We ran rev-vdW-DF2//r2SCAN+rVV10 on the reaction O-H* + Hf(NMe2)4 → O-Hf(NMe2)3* + HNMe2 (Hf(NMe2)4 = tetrakis(dimethylamido)hafnium) at a full inhibitor layer of butanoic acid (bound by nPrCOOH + OH* → C4H7O2* + H2O; 5.0 per nm²) on a-HfO2 with an OH site density of 6.7 sites/nm² (in-plane cell area 1.19 nm²) (remark: not checked against measurements; from a constrained structure, not a true saddle; one patch of a glass that a learned potential made) and found that its E_TS − E(separated reactants) is 5.65 eV, its activation barrier from the adsorbed state is 6.27 eV and its ΔE_TS = E_TS(with inhibitor) − E_TS(without inhibitor), best site on each surface is 7.32 eV.
When the reaction [C4H9S]* + Ru(acac)3 → acac* + [C4H9S]Ru(acac)2 (Ru(acac)3 = tris(acetylacetonato)ruthenium) at a full inhibitor layer of butanethiol (bound by BuSH → C4H9S* + ½ H2; 5.7 per nm²) on bare Ru(0001) surface (in-plane cell area 1.57 nm²) is calculated with optB88-vdW//r2SCAN+rVV10 (remark: not checked against measurements; a surface atom is drawn up, over an unknown barrier; an inhibitor lifts off the surface, over an unknown barrier; includes a rearrangement of the surface; its electronic state is in doubt; the top may be a constrained point on the way into the layer), the E_TS − E(separated reactants) is 6.21 eV.
We ran r2SCAN+rVV10 on the reaction O-[C3H9Si]* + Ni(dmap)2 → O-Ni(dmap)* + [C3H9Si]dmap (Ni(dmap)2 = bis(1-dimethylamino-2-propoxo)nickel) at a full inhibitor layer of (dimethylamino)trimethylsilane (bound by SiMe3(NMe2) + H* → SiC3H9* + C2H7N; 0.7 per nm²) on methylated amorphous SiO2 with 2.8 Si-CH3/nm² and 1.4 OH/nm² (model of SiOCH) (in-plane cell area 1.45 nm²) (remark: an unconfirmed saddle; one patch of a glass that a learned potential made; the slab may have a lower form) and found that its transition-state Bader charge of the reacting Si atom is 3.02 e and its transition-state Bader charge of the reacting Ni atom is 1.02 e.
When the reaction MoO2Cl2 → MoOCl2* + O* at a full inhibitor layer of aniline (bound by aniline → C6H6N* + ½ H2; 2.7 per nm²) on bare W(110) surface (in-plane cell area 1.48 nm²) is calculated with rev-vdW-DF2//r2SCAN+rVV10 (remark: not checked against measurements; other bonds change too), the reaction energy from the separated reactants to the adsorbed products is -2.66 eV.
We ran transition-state theory on r2SCAN+rVV10 on the reaction [C4H9S]* + AlH3(NMe3) → H* + [C4H9S]AlH2(NMe3) (AlH3(NMe3) = trihydrido(trimethylamine)aluminium) at a full inhibitor layer of butanethiol (bound by BuSH → C4H9S* + ½ H2; 5.6 per nm²), less one molecule per cell, on clean TiN(100) surface (supercell area 1.78 nm², p_gas = 10 Pa) (remark: not checked against measurements; from a constrained structure, not a true saddle; its electronic state is in doubt; the products lie above the transition state; the reference layer relaxed to a lower form; the separated products may be too high; the top may be a constrained point on the way into the layer; with estimated vibrations) and found that its log10 of the net rate per site in s⁻¹ at 150 °C, for this reaction in the absence of competing ones is -5.5, its log10 of the net rate per site in s⁻¹ at 250 °C, for this reaction in the absence of competing ones is -3.3 and its log10 of the net rate per site in s⁻¹ at 350 °C, for this reaction in the absence of competing ones is -2.0.